Within MN12-SX, HfSiC₂ in P3m1 (under uniaxial strain of +1% in the [0001] direction) is found to have a calculated smallest direct gap of 2.036 eV. Within HSE06, TiIrMgAl in F-43m (fixed TiIrZnAl cell) is found to have a calculated smallest direct gap of 1.932 eV. Within LDA, AgPbBr3 in Pm (+1.2% biaxial strain in the (001) plane) is found to have a calculated smallest direct gap of 1.829 eV. GeSiO4 in I41md (-2% uniaxial strain along [110]) was studied in GW (G0W0 from r2SCAN), where its calculated smallest direct gap equals 6.197 eV.